First-principles data

Ga3AlIn4S6Se2, freestanding sheet
functional: DFT-r2SCAN
electron affinity: 4.00 eV

AgSnBi (R-3m)
functional: MACE-MPA-0 (machine-learned potential)
remark: without LO-TO splitting
highest zone-center phonon frequency: 140 cm⁻¹

RuMnLaP2(100) surface (No. 119), 6.0 Å thin film
functional: PBEsol+DMFT
largest lasting moment of a d shell in the paramagnet: 2.585 μB
largest instantaneous moment of a d shell: 2.949 μB

In2Pt3 (No. 194), indium-site silver (Ag_{In}) (site 2 of 3), sublattice concentration 1/16
functional: DFT-r2SCAN
substitution energy: 2.13 eV

Na2CsH3 (No. 71), sodium-site lithium (Li_{Na}), sublattice concentration 1/18
functional: DFT-PBEsol
substitution energy: -0.22 eV

IrRuBaO6 (No. 149)
functional: DFT-PBEsol
net magnetic moment: 0.11 μB per atom

TlRbS (No. 156), sulfur-site iodine (I_{S}), sublattice concentration 1/9
functional: DFT-PBEsol
remark: doubtful
substitution energy: 0.33 eV

ThBrCl (No. 11)
functional: r2SCAN+D3(BJ)
mean spacing of the layers: 7.353 Å

IrMnHf2 (No. 123), iridium-site nickel (Ni_{Ir}), sublattice concentration 1/8
functional: DFT-PBEsol
substitution energy: 0.93 eV

ScHfIr2 (P4/mmm)
functional: vdW-DF-cx
density of states within about 0.2 eV of the Fermi level: 0.497 states/eV per atom
mean Fermi velocity: 4.934 10⁵ m/s

Sb2SSeTe (C2/m)
functional: DFT (LDA)
volume: 26.9 Å³ per atom

V2Ca2O7(110) surface (No. 12), 16.7 Å thin film
functional: DFT-r2SCAN
ionization potential: 7.08 eV

Sn6Sb2TeSe3 (No. 2), selenium-site phosphorus (P_{Se}) (site 2 of 2), sublattice concentration 1/9
functional: DFT-r2SCAN
remark: doubtful: the cells may differ in a second way, such as a distortion that only some of them made, so their differences needn't come from the stated change
density of states within about 0.4 eV of the Fermi level: 0.374 states/eV per atom

MoCr3Nb2 (No. 166)
functional: HSE12s
density of states within about 0.4 eV of the Fermi level: 0.643 states/eV per atom
energy of mixing from NbCr2 and NbMo2 in the Fd-3m structure: 12.85 meV/atom

MoTaN2 (No. 164)
functional: DFT-PBEsol
bulk modulus: 365 GPa

CuSc4YS8 (No. 160), neutral sulfur vacancy defect (Vac_{S}) (next to 4 Sc), simulation box of 28 atoms
functional: DFT-r2SCAN
mean outward shift of the defect site's first shell of neighbours: -0.049 Å
largest shift of a host atom: 0.195 Å

ScSCl (No. 59), scandium-site gallium (Ga_{Sc}), sublattice concentration 1/8
functional: r2SCAN+D3(BJ)
substitution energy: 4.49 eV

Rh3Si (No. 140)
functional: DFT-HSE06
density of states within about 0.4 eV of the Fermi level: 0.563 states/eV per atom

Mo3Pd13 (Amm2)
functional: r2SCAN+rVV10
density of states within about 0.4 eV of the Fermi level: 0.836 states/eV per atom

V7Ge(100) surface (No. 139), 4.2 Å thin film
functional: DFT-r2SCAN
mean distance to the nearest neighbour: 2.304 Å
distance between the film's outermost nuclei: 2.527 Å
shortest distance between two atoms: 2.255 Å

Ga2Cd3GeO8 (No. 8), neutral cadmium vacancy defect (Vac_{Cd}) (site 3 of 3), simulation box of 28 atoms
functional: DFT (LDA)
remark: doubtful
computed widest gap near the Fermi level: 0.354 eV

W4VTa (No. 123)
functional: DFT-PBEsol
formation energy: -0.10 eV per atom

TaNb5C6 (P-3m1), S substituting for C (site 3 of 3), 1 in 24
functional: r2SCAN+SOC
remark: doubtful: it includes the strain energy of another functional's geometry
substitution energy: 0.44 eV

Sn2ZrHfS8(100) surface (No. 119), 8.3 Å thin film
functional: DFT-HSE06
surface energy: 0.26 J/m²

Cr3Ta4 (No. 65), tantalum-site tungsten (W_{Ta}) (15-fold site), sublattice concentration 1/16
functional: DFT-PBEsol
density of states within about 0.4 eV of the Fermi level: 0.856 states/eV per atom

SnNiPdTi(110) surface (No. 216), 8.8 Å thin film
functional: DFT-PBEsol
work function: 4.46 eV

Zr3HfSe6Te2 (No. 8), selenium-site chlorine (Cl_{Se}) (site 4 of 6), sublattice concentration 1/24
functional: rev-vdW-DF2
remark: doubtful: it includes the strain energy of another functional's geometry
substitution energy: -0.59 eV

SnInSe3(001) surface (No. 2), 21.6 Å thin film
functional: DFT-PBEsol
mean distance to the nearest neighbour: 2.665 Å
distance between the film's outermost nuclei: 21.02 Å
shortest distance between two atoms: 2.587 Å

CdMgSSe (No. 156), sulfur-site antimony (Sb_{S}) (next to 3 Cd and 1 Mg), sublattice concentration 1/8
functional: PET-OMat-S (machine-learned potential)
substitution energy: 2.59 eV

Cu3Au-type SnNi3, nickel-site germanium (Ge_{Ni}), sublattice concentration 1/24
functional: r2SCAN+rVV10
substitution energy: 0.80 eV

Si15C (No. 35), neutral silicon vacancy defect (Vac_{Si}) (site 5 of 7), simulation box of 32 atoms
functional: DFT-HSE06
remark: doubtful: a label or description may not fit the structure that was computed
computed widest gap near the Fermi level: 0.208 eV
computed gap between filled and empty levels: 0.208 eV

Sn2HfSiO6 (R3), sheet, 4 layers
functional: DFT-HSE06
remark: doubtful
electron affinity: 2.06 eV